Simulation summary

Li2LaSi2 [P4/mmm]
functional: HSE12s
calculated band gap: 0.00 eV

Mg5Ca2Si3 [P4mm]
functional: PET-MAD-S 1.6 (machine-learned potential)
energy of formation: -0.28 eV per atom

ZnNiPt2 [I4/mmm], no spin
functional: DFT-LDA
remark: doubtful: it includes the strain energy of another functional's geometry
energy relative to the ferromagnetic start: -6.44 meV per Ni atom

spinel nickel germanate, +3% uniaxial strain along [110], other dimensions held
functional: HSE
calculated band gap: 3.71 eV

Ir3Se4 [R-3m]
functional: r2SCAN+rVV10
energy of formation: -0.11 eV per atom

Pd2AsTe3 [P-3m1]
functional: PET-OMat-S (machine-learned potential)
elastic constant C11: 74.81 GPa
elastic constant C12: 55.51 GPa
elastic constant C13: 25.83 GPa
elastic constant C33: 47.22 GPa
elastic constant C44: -11.80 GPa

AgFe2La2 [Cmmm]
functional: GGA-PBEsol
net moment: 0.31 μB per atom

Rb6H4ClF [C2/m]
functional: r²SCAN
energy of formation: -1.00 eV per atom

ZrBaN2 [P4/nmm], -1.5% uniaxial strain along [001]
functional: r2SCAN+rVV10
hole mass (harmonic mean over directions): 0.534 m_e
energy relative to the unstrained cell: 1.523 meV/atom
uniaxial stress, positive in tension: -1.690 GPa

Cd5ZnS3Se3 [P3m1]
functional: r²SCAN
mean electron mass: 0.13 electron masses

Pb2PdNiO8 [Imm2]
functional: TM
remark: doubtful: the average over energy may be far from the value at the Fermi level itself, and can even change the other way
density of states within about 0.4 eV of the Fermi level: 0.388 states/eV per atom

ZnLaCa [I4mm]
functional: GGA-PBEsol
bulk modulus: 32 GPa